DFT results

Formula	Space group	Case	Functional	Remark	Result
o-HfO2	Pca2_1, No. 29	Ti-vacancy pair (Ti_Hf–V_O)	HSE	shallow levels aren't counted	highest stable charge state q_max 2 e; lower limit of the stable charge-state range -4 e
wurtzite-stannite Cu2CdSiS4	-	P replacing Si, under the most favorable growth conditions for the defect	r²SCAN with HSE06 band edges	further charges may be stable	ΔH_f (E_F = E_VBM + E_g/2) 0.95 eV
beta-Bi2Ti4O11(40-3)	-	outermost layer O, subsurface O and O, from the bulk band edges	HSE	-	conduction band minimum below the vacuum level 4.49 eV
Ti2Ge(10-10)	P-62m, No. 189	outermost layer Ti, subsurface Ge, Ti and Ti2Ge	r²SCAN	-	direction-averaged surface stress (tensile positive) 1.1 N/m
BaMg2Sb2(101)	I4/mmm, No. 139	outermost layer half a layer of Ba, subsurface Mg	r²SCAN+rVV10	-	Δz of surface Ba (positive away from the slab center) -0.58 angstrom
Mo(Se1−xTex)2 (x = 0.8835)	P6_3/mmc, No. 194	statistically disordered mixed crystal	r²SCAN+rVV10	-	alloy formation energy relative to the end members 6.4 meV atom⁻¹; mixing enthalpy interaction parameter 0.093 eV per shared site; crystal density 7.47 g cm⁻³; excess volume relative to Vegard's law 0.5 %
LaMgSi2	I41/amd	(116) surface, ending in Si over Si and La	r²SCAN	-	direction-averaged surface stress (tensile positive) 1.3 N/m
rhombohedral AlF3	-	Be replacing Al	r²SCAN with HSE06 band edges	further charges may be stable	zero-phonon energy for electron capture at a centre of charge 0 6.78 eV; Franck–Condon shift for electron capture at charge 0 2.10 eV; mean phonon energy E_ph for capture of an electron by the 0 charge state 65 meV; lower limit of the Huang-Rhys parameter for electron capture at q = 0 32.3; classical NMP barrier (e⁻ capture, initial charge state 0) 2.61 eV; PL band maximum ħω_max for radiative capture of a CBM electron in charge state 0 4.68 eV
Ba7Zr(BO3)6	R-3, No. 148	K replacing Ba, on the 18f position with (x, y, z) = (0.04, 0.47, 0.31)	r²SCAN with HSE06 band edges	further charges may be stable	zero-phonon energy for electron capture at a centre of charge 0 4.32 eV; Franck–Condon shift for electron capture at charge 0 1.25 eV; mean phonon energy E_ph for capture of an electron by the 0 charge state 80 meV; lower limit of the Huang-Rhys parameter for electron capture at q = 0 15.5; classical NMP barrier (e⁻ capture, initial charge state 0) 1.89 eV; PL band maximum ħω_max for radiative capture of a CBM electron in charge state 0 3.07 eV
LaSiP3	P21/c	P vacancy, site 4e at 0.32 0.71 0.74, in the growth that favours it most	r²SCAN with HSE06 band edges	further charges may be stable	formation energy in the +2 charge state with the Fermi level at the valence band maximum 1.32 eV; formation energy in the +1 charge state with the Fermi level at the valence band maximum 0.99 eV; formation energy in the 0 charge state with the Fermi level at the valence band maximum 2.24 eV
SiAs4Se8(311)	F-43m, No. 216	outermost layer As, subsurface half a layer of Se and As, from the bulk band edges	r²SCAN+rVV10	-	ionization potential (IP) 5.09 eV
ordered Hf0.75Zr0.25O2	I-42m, No. 121	excess electron self-trapped as a small polaron	r²SCAN	-	self-trapping energy 0.68 eV; level position below the CBM 1.75 eV; energy cost of the lattice distortion 1.07 eV; hopping energy barrier E_hop 0.28 eV